Computed values

Crystal; Space group; measured; Theory; Calculated Eg [eV]
SrO (strontium monoxide); P4₂/mnm; SrO (Fm-3m): band gap 5.8 eV; evGW0@r2SCAN; 3.92